Computed values

HSE06 on r2SCAN geometries gives an O atom (bonded to 2 In, 1 Ga and 1 Zn; to 1 In, 1 Ga and 2 Zn without the defect; 2.23 Å from the defect) at an O vacancy (charge 0; the missing O was bonded to 2 In and 1 Ga; nearest metals Ga at 1.6 Å, In at 1.7 Å, In at 2.2 Å, Zn at 2.7 Å and Ga at 2.7 Å) in amorphous In-Ga-Zn oxide (In:Ga:Zn = 1:3:2) (remark: such values missed their lab check; a learned potential made the glass) a ¹⁷O quadrupole coupling C_Q (eQV_zz/h) of 3.73 MHz.